Ca₄Al₂N, slab cut parallel to the (110) plane, ca. 8 Å thick, in the ordered crystal's own setting, outermost Ca sites occupied by Sr; DFT-PBEsol; work function: 2.52 eV
Ba2MnO4 in I4/mmm, (100) surface, 9.8 Å film; DFT-r2SCAN (remark: not the ground state); mean distance to the nearest neighbour: 2.137 Å; distance between the film's outermost nuclei: 7.963 Å; shortest distance between two atoms: 1.825 Å